First-principles data

Formula  Space group  Functional  Remark  Mixing energy relative to CsNa2LaI6 and CsLi2LaI6 in the R3 structure [meV/atom]
Cs1 I6 La1 Li1 Na1  R3, no. 146  LC-ωPBE  doubtful: it includes the strain energy of another functional's geometry  -1.537